PrRhSi2 (space group Cmcm, #63), (010) face, Si-terminated, with Pr beneath by DFT-r2SCAN -> work function 4.5 eV
K3Co2F7 (space group C2, #5), (100) face, F-terminated, with K beneath by r2SCAN+U -> moment within spheres of topmost atoms (Co) 2.61 μB
Ba2Zn2O2TeSe (space group P3m1, #156), (10-10) face, terminated by half a layer of Zn2O2, with BaSe beneath, from the bulk band edges by DFT-r2SCAN -> electron affinity 2.7 eV
CaGeO3 perovskite (space group Pnma, #62), antisite Ca on the Ge sublattice by DFT-HSE06 (remark: further charges may be stable) -> transition level above valence band (-1/-2) 1.06 eV, transition level below conduction band (-1/-2) 2.82 eV